HfTiNi2Cu2In2 (space group I-4) was studied in BEEF-vdW (remark: doubtful: it includes the strain energy of another functional's geometry), where its energy per atom referenced to the P-4m2-ordered phase with 100% unlike pairs equals 103.4 meV atom⁻¹.